Simulation summary

When the band of the antisymmetric N-H stretch of NH2 bonded to N and Ru (one mode per cell) at the reacting site after the step O-Ru(EtCp)* + N2H4 → O-Ru(NHNH2)* + EtCpH (earlier: Ru(EtCp)(dmpd) binds at O-H and loses dmpd as Hdmpd; dmpd = 2,4-dimethylpentadienyl) on α-cristobalite SiO2(101) slab bearing 4.9 single silanols (≡Si-OH) per square nanometer of surface (cell area 1.6 nm²) is calculated with rev-vdW-DF2 (remark: the product may have lower forms), the mean bond length ⟨r⟩ of the stretching bonds is 1.027 Å.